Computed values

| crystal | symmetry | case | theory | remark | result | observed |
|---|---|---|---|---|---|---|
| CaBiO₂Cl | P2₁/m | - | SOGGA11-X | - | calculated energy gap 6.38 eV | - |
| GaBNAs | P6̄m2 | under 1 GPa | HSE06+D3 | - | calculated lowest direct bandgap 0.584 eV | - |
| ordered HfSe₁.₅Te₀.₅ | P3m1 | uniaxial strain ε = -0.75% along [11̄00] | optB88-vdW | - | DOS within ~0.2 eV of E_F 0.190 states/eV per atom | - |
| ZnSiAs₂ | Pna2₁ | - | vdW-DF2 | - | heat of formation -0.17 eV atom⁻¹ | ZnSiAs2 (I-42d): formation enthalpy = -92.9 kJ/mol |
| In₄GeSb₂S | I4̄2m | - | r2SCAN+rVV10+SOC | - | volume per atom 31.0 Å³ per atom | - |
| HfO₂ | C2/m | - | r2SCAN | - | average Hf-site bond length (first coordination sphere) 2.069 Å | - |
| Zr2SSe2Te | P3m1 | - | rev-vdW-DF2 | - | volume per atom 26.5 Å³ per atom | - |
| CdBeSSe | Pmn2₁ | +2.4% (001) biaxial strain, out-of-plane dimension fixed | r2SCAN | - | average distance from each atom to its closest neighbor 2.268 Å; shortest bond length from Be to its first coordination sphere 2.105 Å; maximum distance from Be to its first-shell neighbors 2.367 Å | - |
| HfGeO4 | I-4m2 | - | HSE06+BSE | - | binding energy of the first direct exciton 0.684 eV; lowest bright exciton energy 4.495 eV; refractive index n at 589 nm with electron-hole interaction 2.035 | - |
| MgGa2SnO6 | P-3m1 | - | LDA | - | hole effective mass (harmonic mean over directions) 0.942 m0 | - |
| SrAuSn₃ | I4mm | - | rSCAN | doubtful: it includes the strain energy of another functional's geometry | heat of formation -0.43 eV atom⁻¹ | - |
| GaAlNAs | R3m | - | PET-OMAD-S (machine-learned potential) | - | heat of formation -0.32 eV atom⁻¹ | - |
| Cs2AuCl | P4/mmm | - | SevenNet-l3i5 (machine-learned potential) | without LO-TO splitting | highest-frequency Γ mode without LO–TO splitting 94 cm-1 | - |
| Cd2InBiO6 | R3 | - | HSE06 | without LO-TO splitting | highest-frequency Γ mode without LO–TO splitting 648 cm-1 | - |
| BeCd₂ZnTe₄ | R3m | - | HISS | - | calculated lowest direct bandgap 2.257 eV | - |
| MgTiAuZn | F4̄3m | with the lattice vectors of MgZrAuZn | PET-OMat-S (machine-learned potential) | - | minimum optical phonon frequency ω_min at the Γ point (imaginary modes negative) 74.93 cm-1 | - |
| ordered In₀.₂₅Al₀.₇₅P₀.₅Sb₀.₅ | P3m1 | - | PBEsol | doubtful: the gap is so narrow that the bands may be inverted | electron band mass 0.21 m0 | - |
| ordered Ga₀.₅Al₀.₅As₀.₇₅Sb₀.₂₅ | C2 | - | HISS | without LO-TO splitting | highest-frequency Γ mode without LO–TO splitting 366 cm-1 | - |
| Y₂NiZnSi₂ | Pmm2 | - | PBEsol | - | ρ(300 K) 37.0 uOhm cm | - |
| InSiTe₃ | P3̄1m | uniaxial strain ε = -0.8% along [11̄00] | HSE06+D3 | - | ⟨ε_⊥⟩ 0.167 % | - |
| Zr₂NbB₆ | P6/mmm | - | HSE06 | doubtful: it includes the strain energy of another functional's geometry | heat of formation -1.01 eV atom⁻¹ | - |
| HfNbWC2 | R3m | - | HSEsol | - | DOS within ~0.2 eV of E_F 0.217 states/eV per atom | - |
| A15 Mo3Si | Pm-3n | on the lattice of Ti3Si | HSE06 | - | DOS within ~0.2 eV of E_F 0.397 states/eV per atom | - |
| Rb₂CuAuC₄ | Pmmm | - | HSE06 | - | heat of formation 0.20 eV atom⁻¹ | - |